DFT results

Q: What does HSE06+D3(BJ) give for Te substituting for Se (site 3 of 4) in AuPSe4 in P-1 (1 in 24)?
A: The substitutional energy is 0.38 eV.

Q: What does SevenNet-l3i5+D3(BJ) (machine-learned potential) give for a nitrogen atom occupying an oxygen lattice site (NO) (next to 1 Mg and 3 Sn) in ordered Mg₁.₅Zn₀.₅SnO₃ in Pm, No. 6 (1 in 24)?
A: The substitutional energy is 3.32 eV.

Task: estimate the N12 result for a zinc atom occupying a silicon lattice site (ZnSi) in HfWSi in Pnma, No. 62 (1 in 8) (remark: doubtful: it includes the strain energy of another functional's geometry).
Answer: substitutional energy 2.00 eV

Q: What does optPBE-vdW give for Co substituting for Mo in MoNi3 in P63/mmc (1 in 6) (remark: doubtful: it includes the strain energy of another functional's geometry)?
A: The substitutional energy is 0.04 eV.